Simulation summary

Q: What does r²SCAN give for LaRhAl4 (space group Pmma) (remark: metallic, and in good metals electrons carry most of the heat)?
A: The bulk over shear modulus is 1.61, the longitudinal sound speed is 5.82 km/s, the transverse sound speed is 3.39 km/s, the mean sound speed is 3.76 km/s, the Debye temperature is 419 K and the minimum lattice thermal conductivity is 0.98 W/(m K).